Computed values

Within r2SCAN meta-GGA, tetragonal Ba2YCu3O6 (P4/mmm) is found to have a decomposition energy per O$_2$ released of 3.62 eV per molecule and a first-step weight loss due to O$_2$ release of 2.5 %.
SrPtO$_3$ (Cmcm, no. 63) was studied in r2SCAN meta-GGA, where its decomposition energy per O$_2$ released equals 2.17 eV per molecule and its first-step weight loss due to O$_2$ release equals 2.1 %.
Within r2SCAN meta-GGA, barium plutonate (Pnma, no. 62) is found to have a decomposition energy per O$_2$ released of 10.19 eV per molecule and a first-step weight loss due to O$_2$ release of 1.9 %.
lithium nickelate (C2/m, no. 12) was studied in r2SCAN+U (remark: the crystal is unstable), where its decomposition energy per O$_2$ released equals 2.02 eV per molecule.
Within r2SCAN meta-GGA, calcium ferrate(IV) (Pnma, no. 62) is found to have a decomposition energy per O$_2$ released of 1.92 eV per molecule and a first-step weight loss due to O$_2$ release of 5.6 %.
NaCuO2 (C2/m) was studied in r2SCAN meta-GGA, where its decomposition energy per O$_2$ released equals 2.55 eV per molecule and its first-step weight loss due to O$_2$ release equals 6.7 %.
Within r2SCAN+U, Ra2FePdO6 (P2/c) (species: O2, start: crystal) (remark: the crystal is unstable) is found to have a decomposition energy per O$_2$ released of 0.89 eV per molecule.
Within r2SCAN meta-GGA, Cu$_2$(PO$_4$)Cl (P2$_1$/c, no. 14) (remark: the crystal is unstable) is found to have a decomposition energy per O$_2$ released of -1.50 eV per molecule.
K$_2$Ba(O$_2$)$_2$ (C2/m, no. 12) was studied in r2SCAN meta-GGA (remark: the crystal is unstable), where its decomposition energy per O$_2$ released equals 1.22 eV per molecule.
Within vdW-DF3-opt2, α-platinum(IV) oxide (P$\bar{3}$m1, no. 164) (remark: the crystal is unstable) is found to have a decomposition energy per O$_2$ released of 1.35 eV per molecule.
Within r2SCAN meta-GGA, Ba$_2$LuPuO$_6$ (C2/m, no. 12) is found to have a decomposition energy per O$_2$ released of 7.02 eV per molecule and a first-step weight loss due to O$_2$ release of 1.0 %.
Within r2SCAN meta-GGA, Mg3VO4 (R-3m) (species: O2) is found to have a decomposition energy per O$_2$ released of 8.81 eV per molecule and a first-step weight loss due to O$_2$ release of 4.9 %.
Within r2SCAN meta-GGA, K4LiIO6 (C2/m) (remark: the crystal is unstable) is found to have a decomposition energy per O$_2$ released of 1.63 eV per molecule.
TlInO$_2$Cl$_2$ (Pmm2, no. 25) (species: O2, start: crystal) was studied in r2SCAN+rVV10 (remark: the crystal is unstable), where its decomposition energy per O$_2$ released equals -0.64 eV per molecule.
Ba$_2$CaPuO$_6$ (P2$_1$/c, no. 14) was studied in r2SCAN meta-GGA, where its decomposition energy per O$_2$ released equals 5.12 eV per molecule and its first-step weight loss due to O$_2$ release equals 2.4 %.
Within r2SCAN+U, Cs$_2$LiMnO$_4$ (Cmc2$_1$, no. 36) is found to have a decomposition energy per O$_2$ released of 4.13 eV per molecule and a first-step weight loss due to O$_2$ release of 1.6 %.
K5IO6 (Cm) (species: O2, start: crystal) was studied in DFT (PBE), where its decomposition energy per O$_2$ released equals 2.63 eV per molecule and its first-step weight loss due to O$_2$ release equals 15.3 %.
Within r2SCAN meta-GGA, 2H-barium manganite (P6$_3$/mmc, no. 194) is found to have a decomposition energy per O$_2$ released of 6.13 eV per molecule and a first-step weight loss due to O$_2$ release of 1.7 %.
Within r2SCAN meta-GGA, KTlO$_2$ (I$\bar{4}$2d, no. 122) (remark: the crystal is unstable) is found to have a decomposition energy per O$_2$ released of 2.09 eV per molecule.
Ra$_2$PbO$_4$ (C2/m, no. 12) was studied in r2SCAN meta-GGA (remark: the crystal is unstable), where its decomposition energy per O$_2$ released equals 2.61 eV per molecule.
Tl2Ba2O5 (Pnma) was studied in r2SCAN meta-GGA, where its decomposition energy per O$_2$ released equals 2.83 eV per molecule and its first-step weight loss due to O$_2$ release equals 4.2 %.
LiNd2BiO6 (P21/c) was studied in r2SCAN meta-GGA (remark: the crystal is unstable), where its decomposition energy per O$_2$ released equals 0.83 eV per molecule.
Within r2SCAN meta-GGA, silver(II) sulfate (C2/c, no. 15) (remark: the crystal is unstable) is found to have a decomposition energy per O$_2$ released of -0.55 eV per molecule.
Within r2SCAN meta-GGA, double perovskite LiSr$_2$OsO$_6$ is found to have a decomposition energy per O$_2$ released of 3.05 eV per molecule and a first-step weight loss due to O$_2$ release of 2.7 %.
Cs2CrO4 (Cmc21) was studied in r2SCAN meta-GGA (remark: the crystal is unstable), where its decomposition energy per O$_2$ released equals 5.18 eV per molecule.
Within r2SCAN meta-GGA, Rb2Ba2(O2)3 (I213) (remark: the crystal is unstable) is found to have a decomposition energy per O$_2$ released of 0.80 eV per molecule.
Ra$_2$YBiO$_6$ (Fm$\bar{3}$m, no. 225) was studied in r2SCAN meta-GGA, where its decomposition energy per O$_2$ released equals 4.49 eV per molecule and its first-step weight loss due to O$_2$ release equals 1.9 %.
CrVO4-type thallium(III) phosphate was studied in r2SCAN meta-GGA, where its decomposition energy per O$_2$ released equals 0.57 eV per molecule and its first-step weight loss due to O$_2$ release equals 2.7 %.
LiBa$_2$NiO$_4$ (I$\bar{4}$, no. 82) was studied in r2SCAN+U (remark: the crystal is unstable), where its decomposition energy per O$_2$ released equals -1.91 eV per molecule.
Within r2SCAN meta-GGA, SrAg$_3$O$_4$ (Pm$\bar{3}$n, no. 223) is found to have a decomposition energy per O$_2$ released of 1.12 eV per molecule and a first-step weight loss due to O$_2$ release of 6.7 %.
Ra2GdBiO6 (P63mc) was studied in r2SCAN meta-GGA (remark: the crystal is unstable), where its decomposition energy per O$_2$ released equals 2.42 eV per molecule.
Within r2SCAN meta-GGA, NaLuAg6O8 (Pm-3) (remark: the crystal is unstable) is found to have a decomposition energy per O$_2$ released of -0.81 eV per molecule.